Simulation summary

Crystal & System & Theory & Remark & Result \\
\hline
gallium nitride & Li-on-Ga substitution neighboring a Mn-on-Ga substitution (Li_Ga–Mn_Ga), charge -2, spin 2, about Cs symmetry, nucleus: Ga with 4 N at 1.92 to 1.96 Å, 3.2 Å from the atom with the most spin, mean of 2 alike & hybrid DFT (HSE06) & - & nuclear quadrupole coupling constant (NQCC) of gallium-69 -6.31 MHz; quadrupolar asymmetry parameter η_Q 0.57; site spin magnetisation (Voronoi-cell integration) 0.010 electrons; PAW-sphere s spin population of the atom 0.002 electrons; l = 1 component of the spin population in the atom's PAW sphere 0.004 electrons; N_d↑ − N_d↓ in the atom's PAW sphere 0.003 electrons \\
monoclinic gallium oxide & C-on-O substitution (C_O), charge -1, spin 1/2, on the O site with 3 Ga at a mean 1.87 Å, about Cs symmetry, nucleus: Ga with 4 O at 1.84 to 1.85 Å, 3.36 Å from the atom with the most spin, mean of 2 alike & hybrid DFT (HSE06) & the sign means little, as η is near 1 & nuclear quadrupole coupling constant (NQCC) of gallium-69 -12.1 MHz; quadrupolar asymmetry parameter η_Q 0.98 \\